Computed values

substitutional hydrogen on an oxygen site, H_O, in amorphous indium tin zinc oxide (In:Sn:Zn = 4:1:1) was studied in r2SCAN (remark: a learned potential made the glass; not checked against measurements), where its std. dev. of ΔEr per H over sites, vacancy filled from H2 gas, charge 0 when empty and +1 when filled, Fermi level at the conduction band minimum equals 0.27 eV and its std. dev. of ΔEr per H over sites, vacancy filled from H2 gas, charge +2 when empty and +1 when filled, Fermi level at the conduction band minimum equals 0.46 eV.

Within r2SCAN, Fe incorporated on the Al sublattice (Fe_Al) in aluminum antimonide (F-43m) (neutral, 5 unpaired electrons) is found to have a radial distance R of the 4 nearest Sb atoms from Fe of 2.64 Å and a spring constant along the Fe–Sb axis for each of the 4 nearest Sb atoms of 4.5 eV/Å².

Within r2SCAN-D4//ωB97X-D3(BJ), the gas-phase formation of W(CH3)2F4 and Al(CH3)2F from W(CH3)F5 and Al(CH3)3 via ligand exchange (remark: not checked against measurements) is found to have a molar reaction enthalpy ΔrH at T = 298 K of -70.0 kJ mol⁻¹.

Within ωB97M-V/SMD//B3LYP-D4, the aqueous cleavage of the Si-Si bond of Si(OH)3-SiH2PH2 (a cluster model of phosphorus-doped silicon) by HF (3 further explicit waters, etchant at 1 mol/L, associative path) (remark: this method missed its lab check) is found to have an electronic complexation energy (reactant complex minus separated reactants) of -30.0 kJ mol⁻¹, an electronic energy of the first transition state (Si-F bond formation) relative to the separated reactants of -7.5 kJ mol⁻¹, an electronic energy of the first intermediate (adduct) relative to the separated reactants of -31.2 kJ mol⁻¹, an E_elec of the Si–Si cleavage transition state TS2 relative to the sum of the isolated reactant energies of 10.2 kJ mol⁻¹, an electronic energy ΔE of intermediate 2 (after bond scission, with a new group bound to the centre) referenced to the free reactants of -6.1 kJ mol⁻¹ and an electronic energy ΔE of the third TS (transfer of H) measured from the isolated reactants of 4.5 kJ mol⁻¹.

Within r2SCAN ΔSCF on r2SCAN+rVV10 geometries, an N atom (bonded to 3 Si of the surface) of reacted NF3 (split into N (on Si) and 3 × F (on Si)) on Si(100)-2×1 surface saturated with H–Si–Si–NH2 dimers, all oriented the same way within a row (coverage 0.85 per nm²) (remark: other products may be lower) is found to have a binding energy Eb of the nitrogen 1s level with respect to the vacuum level of the surface without adsorbates (calibrated to one measured line) of 401.31 eV.

Within r2SCAN on PBEsol geometries, randomly distributed Cu_Ta substitutional defects in tantalum carbide (Fm-3m) (12.0 per 100 lattice sites, or 24% of the Ta sites) (remark: not fully relaxed) is found to have a N(EF) of 0.35 states/(eV atom).

initially bare Ir(100), after adsorbing 3.4 Cl per nm² (1.18 nm² cell) was studied in r2SCAN+rVV10, where its q_Ir from Bader analysis before modification, averaged over surface Ir that will bond to 1 added Cl equals -0.06 e, its mean atoms-in-molecules (AIM) Bader charge after the modification for surface Ir having 1 added Cl in its coordination shell equals 0.12 e, its pre-modification average Ir–Ir back-bond distance (bonds that remain unbroken) at surface Ir sites that bind 1 added Cl equals 2.673 Å and its mean d(Ir–Ir) of intact back bonds, post-modification, surface Ir with 1 added Cl equals 2.704 Å.

Within ωB97X-D3(BJ), the reactant complex of the gas-phase protolysis MoF5 + (CH3)3CNH2 → Mo((CH3)3CNH)F4 + HF (doublet) is found to have a ΔS(298 K, 1 bar) relative to separated reactants of -188.5 J/(mol K), a sum of Hirshfeld atomic charges Σq over the fragment from reactant 1 of -0.27 e and an integrated spin density on the atoms of reactant 1 of 0.98.

the reaction Zr(CH3O)(MeCp)2(CH3)(g) + 2/3 Si3H8(g) → ZrSi2(s) + MeCpH(g) + cyclo[C(CH2)CHCHCHCH](g) + 1/2 C2H4(g) + HCHO(g) + 11/3 H2(g) (MeCpH: 1-methylcyclopentadiene) was studied in rev-vdW-DF2 (remark: this method missed its lab check, putting depositions too far uphill), where its electronic energy change of the reaction, ΔE equals 4.10 eV, its free energy of reaction, ΔGr, at 200 °C and a partial pressure of 1 bar for each gas equals 0.29 eV, its free energy of reaction, ΔGr, at 300 °C and a partial pressure of 1 bar for each gas equals -0.40 eV and its free energy of reaction, ΔGr, at 400 °C and a partial pressure of 1 bar for each gas equals -1.08 eV.

HF-induced rupture of the Si-O linkage in the Si(CH2OH)(OH)2-OSiH3 cluster (a model of a low-k film or a silane monolayer) in aqueous solution (3 further explicit waters, etchant at 1 mol/L, associative path) was studied in LC-ωPBE-D3(BJ)/SMD//B3LYP-D4 (remark: this method missed its lab check; the change with temperature is unreliable), where its log10 of the reaction rate per bond in 1/s from the Eyring equation at 80 °C with 1 M etchant equals 3.1.

polar orthorhombic ZrO2 (space group 29) with a cation-site Sn fraction of 6.25% ((111) film at 0% biaxial strain, one quasi-random Zr30Sn2O64 cell) was studied in LDA (remark: not checked against measurements), where its a-axis length equals 5.219 Å, its lattice constant b equals 5.011 Å and its lattice constant c equals 5.029 Å.

Within r2SCAN + T-matrix and Boltzmann transport, Bi on In's site in bixbyite In2O3 (Ia-3) (C2-symmetric In site, charge +2, no free-carrier scattering) (remark: this method missed its lab check on dopants that give free carriers; the defect's scattering is probably a little low) is found to have a defect density required to reduce the lattice thermal conductivity by 10% at room temperature of 1.2e+20 cm^-3.

Within ωB97X-D3(BJ), the transition state of the gas-phase silylation Ti(N(CH3)2)2Cl2 + Si2H6 → Ti(N(CH3)2)(SiH3)Cl2 + SiH3N(CH3)2 (singlet path) is found to have an unsigned imaginary frequency νi of 196 1/cm, a Ti···Si separation in the additional bonding contact between the reactants of 2.68 Å, a Ti-Si Mayer bond order (extra bond between the reactants) of 0.34 and a sum of Hirshfeld atomic charges Σq over the fragment from reactant 1 of 0.07 e.

An ordered monolayer of the alcohol C18H38O (R-OH → RO* + H*, R = octadecyl, H* on a surface anion) on bare rutile SnO2(110) was studied in rev-vdW-DF2 (remark: not checked against measurements; sensitive to the slab's thickness; a small difference, which magnifies errors), where its reaction energy ΔEr per molecule inserted into the monolayer (from 2.33 to 3.11 molecules/nm², negative if downhill) equals -2.8 eV.

a zero-bias junction of FE HfO2(001) (Pca2_1) with Ti-terminated TiN(111) on both sides (8 cation planes thick, rock-salt TiN strained to fit the film, abrupt single-domain model, polarization counted from cubic fluorite, with 1 O added for each outermost cation at its top interface, polarized toward the top interface) was studied in PBEsol on r2SCAN+rVV10 geometries (remark: not checked against measurements), where its top-contact Schottky barrier for electrons minus that of the stoichiometric contact equals -0.36 eV.

Within PBE0-D3(BJ)//ωB97X-D3(BJ), the product complex of the gas-phase ligand exchange VOCl3 + Al(C2H5)3 → VO(C2H5)Cl2 + Al(C2H5)2Cl (singlet) (remark: not checked against measurements) is found to have an enthalpy at 298 K with respect to the infinitely separated reactants of -145.7 kJ mol⁻¹.